Computed values

HSE06 hybrid DFT predicts that B(C)–F(i) in 4H-SiC in P6_3mc (4H, C(k) site, q = -1, S = 1/2, approx. Cs symmetry) (remark: this charge is never the stable one) has a total spin population on the B atoms of 0.41 electrons, a total spin population on the C atoms of 0.22 electrons, a total spin population on the F atoms of 0.11 electrons and a total spin population on the Si atoms of 0.26 electrons.
DD-PBE0 on HSE06 geometries gives B(C)–S(C) in diamond (C) (net charge 0, electron spin 1/2, roughly Cs local symmetry) a total spin population on the B atoms of 0.01 electrons, a total spin population on the C atoms of 0.66 electrons and a total spin population on the S atoms of 0.34 electrons.
DD-PBE0 on HSE06 geometries gives B(Si)–Si(Hf) in zircon-type HfSiO4 (net charge -2, electron spin 1/2, roughly Cs local symmetry) a total spin population on the B atoms of 0.00 electrons, a total spin population on the Hf atoms of 0.01 electrons, a total spin population on the O atoms of 0.36 electrons and a total spin population on the Si atoms of 0.63 electrons.
HSE06 hybrid DFT predicts that B(N)–B(N) in h-BN in P6_3/mmc (S = 1/2 center of roughly Cs symmetry in charge state -1, lattice constants from experiment) has a total spin population on the B atoms of 0.88 electrons and a total spin population on the N atoms of 0.12 electrons.